Calculated properties

the reaction Al(N(CH3)2)3* → Al(N(CH3)2)2* + N(CH3)2* on Al-terminated RuAl(100) precovered with 3.1 N(CH3)2 per nm² (cell cross-section 1.61 nm^2) was studied in harmonic transition-state theory on optB88-vdW//rev-vdW-DF2 (remark: the same calculation in rev-vdW-DF2 missed its lab check on clean surfaces' barriers; the layer rearranges into a higher form than its reference, and a lower one may exist; the search may have missed a lower arrangement of the layer; may be too fast, as any rise to the separated fragments isn't counted), where its log10 of the forward rate constant in s⁻¹ (200 °C) equals 4.3, its log10 of the forward rate constant in s⁻¹ (300 °C) equals 5.9 and its log10 of the forward rate constant in s⁻¹ (400 °C) equals 6.9.
Within harmonic transition-state theory on r²SCAN+rVV10//rev-vdW-DF2, SiH3N(CH3)2* → N(CH3)2* + SiH3* on CoSi2(111) with Si termination and a PF3 precoverage of 1.8 per nm² (cell cross-section 1.12 nm^2) (remark: the same calculation in rev-vdW-DF2 missed its lab check on clean surfaces' barriers; a lower path may have been missed; may be too fast, as any rise to the separated fragments isn't counted) is found to have a log10 of the forward rate constant in s⁻¹ (200 °C) of 8.7, a log10 of the forward rate constant in s⁻¹ (300 °C) of 9.3 and a log10 of the forward rate constant in s⁻¹ (400 °C) of 9.7.